DFT results

## Cs$_{2}$K$_{2}$HgSb$_{2}$ (space group #166)
r²SCAN results
length of lattice vector a: 6.174 angstrom
lattice parameter c: 32.13 angstrom